| compound | symmetry | case | functional | remark | result |
|---|---|---|---|---|---|
| TaNbWSi6 | Fmm2 | (100) surface, 6.9 Å film | HSE03 | - | WF 4.09 eV |
| Al$_{4}$CuIr$_{2}$(0001) slab | R$\bar{3}$m | slab thickness = 13.3 Å | DFT (r2SCAN) | doubtful: the k-mesh, or the interpolation on it, may be too coarse | DOS within ~0.2 eV of E$_{F}$ 0.209 states/eV per atom |
| W$_{3}$TaS$_{5}$Se$_{3}$ | Pm | - | r2SCAN+SOC | - | DOS within ~0.4 eV of E$_{F}$ 0.202 states/eV per atom |
| ordered AlP$_{0.6}$Sb$_{0.4}$ | Imm2 | Al$_\text{P}$ (q = 0) (site 2 of 2), supercell size: 50 atoms | r2SCAN+D4 | doubtful: the moment doesn't fit the electron count, so bands are partly filled on this k-mesh | net spin magnetisation per cell 1.25 Bohr magnetons; largest single-site spin moment (m$_{max}$) 0.179 Bohr magnetons |
| RhNb | P2$_{1}$/m | - | hybrid DFT (HSE06) | - | DOS within ~0.2 eV of E$_{F}$ 0.551 states/eV per atom; average v$_{F}$ 5.960 10⁵ m/s |
| Zn$_{2}$LaGeC | Cmcm | - | PET-OMAD-S (machine-learned potential) | - | average volume per atom 17.0 Å^3/atom |
| BiIn$_{3}$Au$_{12}$ | Amm2 | V$_\text{In}$ (q = 0) (site 2 of 2), supercell size: 32 atoms | SCAN+rVV10 | - | DOS within ~0.4 eV of E$_{F}$ 0.288 states/eV per atom |
| tetragonal GaAgS$_{2}$ | - | B$_\text{Ga}$, with 25% boron | hybrid DFT (HSE06) | - | lattice constant a 5.712 Å; c 9.948 Å; average distance from the dopant site to its 4 nearest neighbors 1.956 Å; ΔV$_{atom}$/V$_{atom}$ -6.819 % |
| SnNiCoZr(110) slab | F$\bar{4}$3m | slab thickness = 8.8 Å | hybrid DFT (HSE06) | doubtful: it includes the strain energy of another functional's geometry | surface energy 1.51 J m-2 |
| HgPo(10$\bar{1}$0) slab | P3$_{1}$21 | slab thickness = 9.3 Å | rev-vdW-DF2 | doubtful: it includes the strain energy of another functional's geometry | surface energy 0.52 J m-2 |
| Cu$_{2}$Sr$_{3}$Ge$_{3}$(110) slab | Cmcm | slab thickness = 7.9 Å | AM05 | - | WF 2.32 eV |
| Rh$_{3}$Y$_{2}$Mg | P$\bar{3}$m1 | Pd$_\text{Rh}$ (next to 4 Mg and 4 Y), site fraction 1/18 | r2SCAN+SOC | doubtful: it includes the strain energy of another functional's geometry | energy of substitution -0.23 eV |
| ZrNb3O6 | R-3 | V substituting for Zr, 1 in 4 | DFT (r2SCAN) | - | lattice constant a 8.132 Å; c 14.45 Å; average distance from the dopant site to its 6 nearest neighbors 2.044 Å; ΔV$_{atom}$/V$_{atom}$ -1.910 % |
| Ba3Lu2O6 | I4/mmm | (101) surface, 4.2 Å film | hybrid DFT (HSE06) | - | VBM depth below vacuum 4.83 eV |
| Co2Pt3Ni4 | C2/m | - | DFT (r2SCAN) | - | lattice constant a 11.02 Å; lattice parameter b 3.598 Å; c 5.896 Å; ρ 14.00 g/cm3; avg. NN distance r$_{NN}$ 2.521 Å; conventional-cell β 107.9 degrees |
| A-site-ordered perovskite V$_{4}$Pd$_{3}$CaO$_{12}$ | - | Mo$_\text{V}$, site fraction 1/8 | SCAN+rVV10 | doubtful: it includes the strain energy of another functional's geometry | energy of substitution 1.62 eV |